{"compound": "CsAgF3", "space_group": "I4/mcm", "system": "-3.6% biaxial strain in the (100) plane", "method": "rSCAN", "density of states within about 0.2 eV of the Fermi level [states/eV per atom]": 0.204}